PtTa2Te2Se4 in C2/m; hybrid DFT (HSE06); electronic density of states near the Fermi level (within about 0.4 eV): 0.137 states/eV per atom
MnPdP in P31m; SCAN+rVV10; electronic density of states near the Fermi level (within about 0.4 eV): 0.588 states/eV per atom; spin polarization around the Fermi energy: -14.33 %; maximum site-projected spin moment: 3.034 μ_B
V6CrGa in Pm-3; TM; electronic density of states near the Fermi level (within about 0.4 eV): 1.080 states/eV per atom
CaCu6Sb4 in P3, neutral Cu vacancy (7-fold site), 33-atom cell; DFT (r2SCAN); electronic density of states near the Fermi level (within about 0.4 eV): 0.355 states/eV per atom
VAu3 in I4/mmm, Ag(Au) defect (site 1 of 2), 1 of 24 replaced; DFT (PBEsol); electronic density of states near the Fermi level (within about 0.4 eV): 0.872 states/eV per atom; total spin moment ms of the cell: 0.020 μ_B; maximum site-projected spin moment: 2.221 μ_B
Sr2PdCuAs2 in P-6m2, La(Sr) defect, 1 of 8 replaced; HISS (remark: doubtful); electronic density of states near the Fermi level (within about 0.4 eV): 0.113 states/eV per atom
HfZr3Al2C2 in P3m1, F(C) defect (next to 6 Zr), 1 of 8 replaced; r²SCAN+SOC; electronic density of states near the Fermi level (within about 0.4 eV): 0.385 states/eV per atom
MnNi14As in P4/mmm, neutral V(Ni) defect (site 3 of 5), simulation box of 32 atoms; DFT (PBEsol); electronic density of states near the Fermi level (within about 0.4 eV): 1.380 states/eV per atom; spin polarization around the Fermi energy: -37.45 %; total spin moment ms of the cell: 18.92 μ_B; maximum site-projected spin moment: 3.097 μ_B
Y6Li2Cu10Sn3Ge9 in P1, two dopants in close proximity; DFT (r2SCAN); electronic density of states near the Fermi level (within about 0.4 eV): 0.304 states/eV per atom; energy of the pair relative to the two isolated defects: -0.076 eV
ordered LaSe0.25S0.75 in Pm-3m; DFT (r2SCAN); electronic density of states near the Fermi level (within about 0.4 eV): 0.513 states/eV per atom; ω_max(Γ) of the simulation cell: 241.6 cm-1; enthalpy of mixing ΔH_mix from the Fm-3m end members LaS and LaSe: 15.21 meV per atom
Mg2TaAlB8 in P6/mmm; mTASK; electronic density of states near the Fermi level (within about 0.4 eV): 0.137 states/eV per atom
Ti2NbRu3 in P4/mmm, Pd(Ru) defect (site 3 of 4), 8.33% Pd doping; DFT (PBEsol); electronic density of states near the Fermi level (within about 0.4 eV): 0.755 states/eV per atom